First-principles data

Formula  Symmetry  Case  Method  Debye temperature ΘD from the average sound velocity [K]
tetragonal MgHg2ZnS4  I-42m  -  PBEsol  219.6
tetragonal Sr3Sc2Cu2O5Se2  I4/mmm  -  PBEsol  342.2
orthorhombic Lu3GeSe2  Immm  -  HSE06  281.6
rhombohedral KAlS2  R-3m  -  WC  442.3
orthorhombic NiAl3  Pmmm  -  PBEsol  433.8
tetragonal LaZn3Ge  I4mm  -  PBEsol  337.3
tetragonal ordered Ga0.25Al0.75Sb  I-42m  -  PBEsol  273.4
hexagonal RbCsSc2Te4  P-6m2  -  LDA  208.6
tetragonal CdCaTe2  P4/mmm  -  vdW-DF3-opt1  209.4
InGaAs2O8  C2  -  MACE-MPA-0 (machine-learned potential)  264.4
tetragonal IrRh2Pt  I4/mmm  -  PBEsol  434.4
TeSeO6  R-3  1 + 1 superlattice  PET-MAD-S 1.6 (machine-learned potential)  696.0
orthorhombic V5Pb  Cmmm  -  PBEsol  390.6
SrMg2SbBi  P3m1  -  PBEsol  235.1
triclinic In2AlGaS6  P1  -  r2SCAN  258.7
monoclinic In2AlGaAs2Sb2  Pm  -  PET-OMat-S (machine-learned potential)  242.4